DFT results

sixfold-coordinated site on the α-AlF3 (01-12) surface, ligand transfer F* + BCl3 → Cl* + BFCl2, which hands Cl to a top Al atom (originally bonded to 6 F), 1.92 nm² slab cell by transition-state theory on ωB97M-V//r2SCAN+rVV10 (remark: r2SCAN+rVV10 missed its lab check on barriers; a lower path may exist; a more strongly bound state lies off this path) => log10 of the rate coefficient in s⁻¹ for crossing the activation barrier from the adsorbed state, 150 °C 2.9, log10 of the rate coefficient in s⁻¹ for crossing the activation barrier from the adsorbed state, 250 °C 4.7, log10 of the rate coefficient in s⁻¹ for crossing the activation barrier from the adsorbed state, 350 °C 6.0
Cu(100) with 3.9×10¹⁴ F/cm² on its terrace, etch step *CuF + *F → CuF2(g) (the Cu is an adatom, and takes F from the terrace), 1.01 nm² slab cell by transition-state theory on RPBE//r2SCAN+rVV10 (remark: not checked against measurements; a higher saddle may lie on the way; the products lie above the transition state) => lg(k/s⁻¹) for passage over the barrier at 25 °C 11.0, lg(k/s⁻¹) for passage over the barrier at 250 °C 11.8, lg(k/s⁻¹) for passage over the barrier at 600 °C 12.2
otherwise clean Si(001)-2×1, with one C atom in the nearest like top site that isn't bonded to the site, reaction SiH2Cl* → SiHCl* + H* (decomposition of an adsorbed fragment; the group's H moves to a surface Si atom that is three or more bonds from its site, and its Si atom bonds to a surface C atom that is two bonds from its site) at the two atoms of one dimer (Si-SiH2Cl and Si-Cl), 2.36 nm² cell by transition-state theory on rev-vdW-DF2//r2SCAN+rVV10 (remark: r2SCAN+rVV10 missed its lab check on barriers; a lower path may exist; the reference surface relaxed to a lower form) => log10[k(400 °C)/s⁻¹] 2.6, log10[k(600 °C)/s⁻¹] 4.9, log10[k(800 °C)/s⁻¹] 6.4, log10[k(1000 °C)/s⁻¹] 7.4
H-covered 2×2 In0.25Ga0.75N(0001) with adsorbed N adatoms, reaction Mg(C5H5)2(g) + H* → MgC5H5* + C5H6(g) (exchange with a surface group; the molecule's C atom bonds to the surface group's H atom, and the rest of the molecule stays on the surface) at a surface N adatom, in-plane supercell area 1.11 nm² by transition-state theory on rev-vdW-DF2//r2SCAN+rVV10 (remark: not checked against measurements; one random arrangement of the alloy; the products lie above the transition state) => lg(k/s⁻¹), adsorbed state → TS, at 700 °C 4.6, lg(k/s⁻¹), adsorbed state → TS, at 900 °C 6.0, lg(k/s⁻¹), adsorbed state → TS, at 1100 °C 7.1
α-cristobalite SiO2(101) with 4.9 single silanols per nm², reaction O-H* + HfCp2Me2 → O-Hf(C5H5)2Me* + CH4 (first ligand exchange), 1.63 nm² cell by transition-state theory on ωB97M-V//r2SCAN+rVV10 (remark: r2SCAN+rVV10 missed its lab check on barriers) => lg(k/s⁻¹), adsorbed state → TS, at 100 °C 6.4, lg(k/s⁻¹), adsorbed state → TS, at 200 °C 7.5, lg(k/s⁻¹), adsorbed state → TS, at 300 °C 8.3, lg(k/s⁻¹), adsorbed state → TS, at 400 °C 8.8
Nb(110) with 3.3×10¹⁴ Cl/cm² on its terrace, etch step *NbOCl2 + *Cl → NbOCl3(g) (the Nb is an adatom, and takes Cl from the terrace), 1.23 nm² slab cell by transition-state theory on r2SCAN+rVV10 (remark: not checked against measurements; the products lie above the transition state; the saddle may be that of another motion) => lg k from the beginning of the path, k in s⁻¹, at 25 °C 1.2, lg k from the beginning of the path, k in s⁻¹, at 250 °C 6.2, lg k from the beginning of the path, k in s⁻¹, at 600 °C 8.8
otherwise H-covered Si(001)-2×1 with rebonded SB steps, reaction Ge2H6(g) → GeH3* + GeH3* (dissociative adsorption; GeH3 goes to the Ge atom and GeH3 to the Si atom) at two neighbouring rebonded atoms at a step's foot (bare Si and bare Ge), 4.73 nm² cell by transition-state theory on HSE06-D3(BJ)//r2SCAN+rVV10 (remark: r2SCAN+rVV10 missed its lab check on barriers) => lg(k/s⁻¹), adsorbed state → TS, at 800 °C 9.9, lg(k/s⁻¹), adsorbed state → TS, at 1000 °C 10.3
clean GaN (10-10) facet, reaction NH3(g) → NH2* + H* (dissociative adsorption; NH2 goes to the Ga atom and H to the N atom) at two top atoms that surface each other across a trough (bare Ga and bare N), in-plane supercell area 1.32 nm² by transition-state theory on ωB97M-V//r2SCAN+rVV10 (remark: r2SCAN+rVV10 missed its lab check on barriers) => lg(k/s⁻¹), adsorbed state → TS, at 700 °C 11.9, lg(k/s⁻¹), adsorbed state → TS, at 900 °C 12.1, lg(k/s⁻¹), adsorbed state → TS, at 1100 °C 12.3